At the r²SCAN level, Mg<sub>3</sub>Au<sub>4</sub>Zn<sub>2</sub> (C2/m) shows a N(E<sub>F</sub>) with SOC of 0.27 per eV per atom. According to r2SCAN+rVV10, cesium tetrathioantimonate (Cs<sub>3</sub>SbS<sub>4</sub>) (Pnma) has a Cs 5p orbital occupancy per atom of 6.0, a band center ε_5p − E<sub>VBM</sub> of occupied Cs states of -7.29 eV, a Sb 5s orbital occupancy per atom of 1.3, a band center ε_5s − E<sub>VBM</sub> of occupied Sb states of -10.08 eV, a Sb 5p orbital occupancy per atom of 2.5 and a S 3p orbital occupancy per atom of 4.9. At the r²SCAN level, BaTe3O7 (P21/c) shows an O 2p orbital occupancy per atom of 5.0 and a band center ε_2p − E<sub>VBM</sub> of occupied O states of -2.47 eV. According to r²SCAN, ZrCu<sub>2</sub>Ga<sub>3</sub> (Cmmm) has an unscreened plasma energy of the conduction electrons of 5.72 eV, a lowest bare plasma energy over all polarisations of 4.15 eV, a ħω of the lowest plasmon of 15.12 eV, an opaque-surface solar absorptance α<sub>sol</sub> of 41 %, a light transmittance τ<sub>v</sub> of a 10 nm layer of 21 % and a hyperbolic bandwidth of 0.00 eV. At the r²SCAN level, V2Rh3Pt3 (Pmmm) shows a cell volume per atom of 14.1 A^3/atom. At the r²SCAN level, Hf2Co2Cu (Immm) shows a 44 component of the elastic stiffness tensor in Voigt notation of 31.9 GPa, a 55 component of the elastic stiffness tensor in Voigt notation of 55.8 GPa and a 66 component of the elastic stiffness tensor in Voigt notation of 58.0 GPa. At the r²SCAN level, SrMg<sub>9</sub>Pt<sub>2</sub> (I4<sub>1</sub>/amd) shows a ΔH<sub>f</sub> of -0.41 eV per atom. According to r²SCAN, BaCa<sub>2</sub>MoO<sub>6</sub> (R-3) has a conduction-band effective mass of 1.60 m_e. According to r²SCAN, Ba<sub>4</sub>Hf<sub>3</sub>O<sub>10</sub> (I4/mmm) has a shear modulus μ of 81.8 GPa, a Young modulus of 206 GPa, a Poisson's ratio of 0.26, a density ρ of 7.86 g/cm3, a hydrostatic bulk modulus of 143 GPa and an elastic anisotropy (universal index) of 0.25. According to r²SCAN, La<sub>2</sub>Pt<sub>2</sub>O<sub>7</sub> (Fd-3m) has a conduction-band effective mass of 1.20 m_e. At the r²SCAN level, Ti<sub>4</sub>ZnAl<sub>5</sub> (P4/m) shows a 16 component of the elastic stiffness tensor in Voigt notation of -7.1 GPa. At the r²SCAN level, YNb<sub>2</sub>Pd<sub>9</sub> (I4/mmm) shows a cell volume per atom of 16.0 A^3/atom. At the r²SCAN level, YIrAl11 (C2/m) shows a ΔH<sub>f</sub> of -0.31 eV per atom. According to r2SCAN+rVV10, ReH<sub>7</sub>C<sub>2</sub>O<sub>5</sub> (P-1) has a rhenium electric field gradient (V<sub>zz</sub>) of 23.8 ×10²¹ V/m², an EFG asymmetry parameter η at the Re site of 0.89, a Re quadrupolar coupling magnitude of 1116 MHz and a highest Re NQR frequency of 300 MHz. According to r²SCAN, Cu<sub>5</sub>Zn<sub>4</sub> (I4/mmm) has a calculated band gap of 0.00 eV. According to r²SCAN, Mg3BN3 (P63/m) has a shear modulus μ of 95.9 GPa, a Young modulus of 235 GPa, a Poisson's ratio of 0.22, a density ρ of 2.96 g/cm3, a hydrostatic bulk modulus of 140 GPa and an elastic anisotropy (universal index) of 0.37. In experiments on Mg3BN3 (tetragonal, high-pressure phase), the density is 2.8 g/cm³ (calculated from lattice parameters).